HSE06 predicts that the rubidium silver oxide RbAgO (No. 139) has a calculated smallest direct band-gap energy Eg,dir of 2.85 eV. r2SCANh predicts that NaLiS (F-43m) has a calculated smallest direct band-gap energy Eg,dir of 4.33 eV and a calculated density of 1.76 g/cm³.